DFT results

DFT (r2SCAN) gives TiCuAuIn (space group F-43m) a volume of 16.6 Å³/atom.
DFT (r2SCAN) gives Ta3WIr4 (space group Pmmm) a plasma frequency of 6.03 eV, a rms Fermi velocity of 6.42 ×10⁵ m/s, a resistivity times mean free path of 9.23 ×10⁻¹⁶ Ω m², a lowest plasma frequency of 5.31 eV, a highest plasma frequency of 6.89 eV and a resistivity times mean free path along best axis of 7.51 ×10⁻¹⁶ Ω m².
DFT (r2SCAN) predicts that Na4Sn3S8 (space group C2/c) has an energy of formation of -0.90 eV/atom.
r2SCAN shifted to the HSE06 gap predicts that Sr3NbN3 (space group P63/m) has a theoretical onset above band gap of 0.07 eV, an onset of direct absorption at 10 per μm of 1.52 eV, a direct absorption at 589 nm of 23 per μm and an efficiency of an ideal solar cell 0.5 μm thick by direct absorption of 30.3 %.
hybrid DFT (HSE06) gives K2Ru3O8 (space group C2/m) a theoretical band gap of 1.42 eV.
r2SCAN+U predicts that Mg3NiO4 (space group Pm-3m) has a field gradient Vzz (Mg) of -0.105 ×10²¹ V/m², a field gradient's asymmetry (Mg) of 0.00, a quadrupole coupling size (Mg) of 0.506 MHz, a highest NQR line (Mg) of 0.152 MHz and a field gradient Vzz (Ni) of 0.00 ×10²¹ V/m².
DFT (r2SCAN) gives Sr2BiVO6 (space group Cmc21) an electrons per atom (filled shells, Bi 6s) of 1.7, a band centre from the valence band top (filled shells, Bi 6s) of -8.04 eV, an electrons per atom (filled shells, Bi 6p) of 1.4, a band centre from the valence band top (filled shells, Bi 6p) of -3.01 eV, an electrons per atom (filled shells, V 3d) of 3.0 and a band centre from the valence band top (filled shells, V 3d) of -3.65 eV.
DFT (r2SCAN) predicts that LuAgSi (space group P-62m) has an electrons per atom (filled shells, Lu 5d) of 2.3, a band centre from the Fermi level (filled shells, Lu 5d) of -2.99 eV, an electrons per atom (filled shells, Lu 4f) of 14, a band centre from the Fermi level (filled shells, Lu 4f) of -5.13 eV, an electrons per atom (filled shells, Ag 4d) of 9.7 and a band centre from the Fermi level (filled shells, Ag 4d) of -5.63 eV.
r2SCAN+rVV10 predicts that NaAuNpTe3 (space group Cmcm) has an electron density of states mass of 4.6 m_e, an effective density of conduction states at 300 K of 2.5e+20 per cm³, a distance to the next conduction band of its spin of 0.00 eV, a hole mass of 1.3 m_e, a hole density of states mass of 3.7 m_e and an effective density of valence states at 300 K of 1.8e+20 per cm³.
DFT (r2SCAN) predicts that ThSi2-type ErSi2 has a unscreened plasma energy of free electrons of 5.31 eV, a least unscreened plasma energy over polarisations of 4.49 eV, a lowest plasmon of 16.13 eV, a plasmonic quality −ε1/ε2 at 633 nm of 0.37, a sunlight absorbed by an opaque piece of 34 % and a daylight through a 10 nm film of 19 %.
DFT (r2SCAN) gives Sc3GeTe2 (space group Fddd) a field gradient Vzz (Ge) of 0.49 ×10²¹ V/m², a field gradient's asymmetry (Ge) of 0.10, a quadrupole coupling size (Ge) of 2.31 MHz and a highest NQR line (Ge) of 0.384 MHz.
r2SCAN+rVV10 predicts that CsPbPdCl6 (space group C2) has a magnetisation of 0.040 T.
r2SCAN+rVV10 gives Ag2MgSbS4 (space group I-4) a nearest neighbours (Mg–S) of 2.44 Å, a nearest neighbours (Sb–S) of 2.51 Å and a nearest neighbours (Ag–S) of 2.54 Å.
DFT (r2SCAN) predicts that K2CaP4O12 (space group I-4) has a distance to the next valence band of 0.01 eV.
DFT (r2SCAN) predicts that Pa2AsON (space group P3m1) has a sunlight absorbed by an opaque piece of 61 %, a daylight through a 10 nm film of 33 %, a width of hyperbolic range of 0.00 eV and a mean interband ε2 from 800 to 2500 nm of 18.
DFT (r2SCAN) gives Y4Pd3Ga (space group Pmm2) a bulk modulus of 83 GPa.
r2SCAN+rVV10 predicts that GaTaCl6 (space group R-3) has a nearest neighbours (Ta–Cl) of 2.36 Å and a nearest neighbours (Ga–Cl) of 2.94 Å.
DFT (r2SCAN) gives ZnMnO2 (space group Pna21) a Neel temperature of 285 K, a mean field temperature of 462 K, a Curie Weiss temperature of -461 K, a magnon bandwidth of 49 meV, a fastest magnon speed of 16 km/s and a slowest magnon speed of 11 km/s.
DFT (r2SCAN) predicts that Na2PdF4 (space group P21/c) has a field gradient Vzz (Na) of 0.58 ×10²¹ V/m², a field gradient's asymmetry (Na) of 0.44, a quadrupole coupling size (Na) of 1.47 MHz and a highest NQR line (Na) of 0.759 MHz.
r2SCAN+U gives Ni2V8O15 (space group C2/c) a site moments (Ni) of -1.63 μB.
DFT (r2SCAN) gives SrPtAs (space group P63/mmc) an interband ε2 (3 eV) of 5.0 and an interband ε2 (5 eV) of 5.4.
DFT (r2SCAN) predicts that the Mössbauer signal from 193Ir nuclei in Ti6IrBi2 (space group P-62m) has an isomer shift against Ir metal (Ir) of 2.88 mm/s.
DFT (r2SCAN) predicts that Sr2CuHfS5 (space group Cmc21) has a shear modulus of 28.0 GPa, a Young's modulus of 71.7 GPa, a Poisson ratio of 0.28, a density of 4.79 g/cm³, a hydrostatic bulk modulus of 52.9 GPa and a universal anisotropy index of 0.57.
DFT (r2SCAN) gives ScTi4Zn5 (space group P4/mmm) (remark: metallic, and in good metals electrons carry most of the heat) a bulk over shear modulus of 2.17, a longitudinal sound speed of 5.47 km/s, a transverse sound speed of 2.92 km/s, a mean sound speed of 3.26 km/s, a Debye temperature of 386 K and a minimum lattice thermal conductivity of 0.99 W/(m K).